First-principles data

We ran r²SCAN on the 19 non-hydroxyl O atoms (those within 4 Å of the defect) at an O vacancy holding two H (charge +2; as one H on metal and a hydroxyl; the missing O was bonded to 1 In and 2 Ga; nearest metals Ga at 1.9 Å, In at 2.2 Å, Ga at 2.5 Å, Ga at 2.8 Å and Ga at 3.6 Å) in amorphous ternary oxide containing indium and gallium in a mole ratio of 1 to 2 (remark: not checked against measurements; a learned potential made the glass; without the cell's charged background, about 0.2 eV higher per unit of positive charge) and found that its site-averaged initial-state O 1s CLBE shift relative to the same sites without the defect is 0.19 eV. When the 12 O atoms (those within 4 Å of the defect) at an O vacancy (charge +2; the missing O was bonded to 2 In and 1 Zn; nearest metals Zn at 2.2 Å, In at 2.6 Å, In at 2.6 Å, Zn at 2.9 Å and In at 3.1 Å) in In-Ga-Zn oxide (amorphous, 3:1:2 metal atomic ratio) is calculated with r²SCAN (remark: not checked against measurements; a learned potential made the glass; without the cell's charged background, about 0.2 eV higher per unit of positive charge), the site-averaged initial-state O 1s CLBE shift relative to the same sites without the defect is 0.35 eV. We ran r²SCAN on the 11 O atoms (those within 4 Å of the defect) at an O vacancy (charge +2; the missing O was bonded to 3 Zn; nearest metals Zn at 1.8 Å, Zn at 1.9 Å, Ga at 3.0 Å, Ga at 3.1 Å and Ga at 3.2 Å) in amorphous ternary oxide containing gallium and zinc in a mole ratio of 1 to 2 (remark: not checked against measurements; a learned potential made the glass; includes a lasting rearrangement of the glass; without the cell's charged background, about 0.2 eV higher per unit of positive charge) and found that its site-averaged initial-state O 1s CLBE shift relative to the same sites without the defect is 0.33 eV. We ran r²SCAN on the 14 non-hydroxyl O atoms (those within 4 Å of the defect) at interstitial H (charge -1; as a hydroxyl; nearest metals Ga at 2.6 Å, Ga at 2.6 Å, Ga at 2.7 Å, Ga at 2.8 Å and Ga at 3.0 Å) in amorphous ternary oxide containing indium and gallium in a mole ratio of 1 to 5 (remark: not checked against measurements; a learned potential made the glass; metals trap two of the electrons, and in HSE06 such forms are almost never as stable as charge +1; includes a lasting rearrangement of the glass; without the cell's charged background, about 0.2 eV higher per unit of positive charge) and found that its site-averaged initial-state O 1s CLBE shift relative to the same sites without the defect is -0.03 eV. We ran r²SCAN on the 15 O atoms (those within 4 Å of the defect) at an O vacancy holding two H (charge 0; as two H on metals; the missing O was bonded to 1 In, 1 Ga and 2 Zn; nearest metals Ga at 1.6 Å, Zn at 1.9 Å, In at 2.5 Å, Zn at 2.7 Å and Zn at 3.4 Å) in In-Ga-Zn oxide (amorphous, 4:2:3 metal atomic ratio) (remark: not checked against measurements; a learned potential made the glass) and found that its site-averaged initial-state O 1s CLBE shift relative to the same sites without the defect is -0.15 eV. When the 12 O atoms (those within 4 Å of the defect) at an O vacancy (charge +2; the missing O was bonded to 1 In, 2 Ga and 1 Zn; nearest metals Ga at 1.9 Å, Zn at 2.2 Å, In at 2.3 Å, Ga at 2.4 Å and Ga at 3.5 Å) in In-Ga-Zn oxide (amorphous, 1:4:1 metal atomic ratio) is calculated with r²SCAN (remark: not checked against measurements; a learned potential made the glass; includes a lasting rearrangement of the glass; without the cell's charged background, about 0.2 eV higher per unit of positive charge), the site-averaged initial-state O 1s CLBE shift relative to the same sites without the defect is 0.15 eV. We ran r²SCAN on the 14 non-hydroxyl O atoms (those within 4 Å of the defect) at two interstitial H from a split H2 (charge 0; as one H on metal and a hydroxyl; the metals nearest to either H are Zn at 1.6 Å, Zn at 2.4 Å, Zn at 2.4 Å, Zn at 2.5 Å and In at 2.6 Å) in amorphous ternary oxide containing indium and zinc in a mole ratio of 1 to 2 (remark: not checked against measurements; a learned potential made the glass) and found that its site-averaged initial-state O 1s CLBE shift relative to the same sites without the defect is 0.00 eV. When the 12 O atoms (those within 4 Å of the defect) at an O vacancy (charge +2; the missing O was bonded to 3 In and 1 Ga; nearest metals Ga at 1.8 Å, In at 2.1 Å, In at 2.1 Å, In at 2.6 Å and Ga at 3.8 Å) in amorphous ternary oxide containing indium and gallium in a mole ratio of 2 to 1 is calculated with r²SCAN (remark: not checked against measurements; a learned potential made the glass; includes a lasting rearrangement of the glass; without the cell's charged background, about 0.2 eV higher per unit of positive charge), the site-averaged initial-state O 1s CLBE shift relative to the same sites without the defect is 0.13 eV. We ran r²SCAN on the 10 non-hydroxyl O atoms (those within 4 Å of the defect) at interstitial H (charge +1; as a hydroxyl; nearest metals Ga at 2.5 Å, In at 2.7 Å, Zn at 2.7 Å, Zn at 2.7 Å and Zn at 2.9 Å) in In-Ga-Zn oxide (amorphous, 1:1:2 metal atomic ratio) (remark: not checked against measurements; a learned potential made the glass; without the cell's charged background, about 0.2 eV higher per unit of positive charge) and found that its site-averaged initial-state O 1s CLBE shift relative to the same sites without the defect is 0.26 eV. When the 12 O atoms (those within 4 Å of the defect) at an O vacancy (charge 0; the missing O was bonded to 3 In and 1 Ga; nearest metals Ga at 1.6 Å, In at 2.1 Å, In at 2.6 Å, In at 2.6 Å and Ga at 3.6 Å) in amorphous ternary oxide containing indium and gallium in a mole ratio of 1 to 1 is calculated with r²SCAN (remark: not checked against measurements; a learned potential made the glass), the site-averaged initial-state O 1s CLBE shift relative to the same sites without the defect is 0.02 eV. When the 14 O atoms (those within 4 Å of the defect) at interstitial H (charge -1; as H on metal; nearest metals In at 1.9 Å, In at 2.0 Å, Ga at 2.7 Å, In at 3.1 Å and Zn at 3.2 Å) in In-Ga-Zn oxide (amorphous, 2:3:1 metal atomic ratio) is calculated with r²SCAN (remark: not checked against measurements; a learned potential made the glass; usually not the lowest form at this charge; includes a lasting rearrangement of the glass; without the cell's charged background, about 0.2 eV higher per unit of positive charge), the site-averaged initial-state O 1s CLBE shift relative to the same sites without the defect is -0.19 eV. We ran r²SCAN on the 14 O atoms (those within 4 Å of the defect) at an O vacancy holding one H (charge -1; as H on metal; the missing O was bonded to 3 In; nearest metals In at 1.7 Å, In at 1.9 Å, In at 2.2 Å, In at 3.3 Å and In at 3.7 Å) in amorphous ternary oxide containing indium and zinc in a mole ratio of 2 to 1 (remark: not checked against measurements; a learned potential made the glass; it may ionize in a larger cell; metals trap two of the electrons, and in HSE06 such forms are almost never as stable as charge +1; without the cell's charged background, about 0.2 eV higher per unit of positive charge) and found that its site-averaged initial-state O 1s CLBE shift relative to the same sites without the defect is -0.03 eV.